Crystal	Space group	System	Functional	Remark	ΔE_f [eV]
Si₂GeSn	P-4m2, #115	neutral antisite germanium on the silicon sublattice (Ge_Si), 32-atom cell, from the pure elements	r²SCAN	doubtful: it includes the strain energy of another functional's geometry	-0.1